DFT results

When D022 VAl3 is calculated with SCAN, the spin moment of vanadium is 0.35 μB.
When C40 VSi2 in P6_422 is calculated with GGA-PBE, the spin moment of vanadium is 0.00 μB.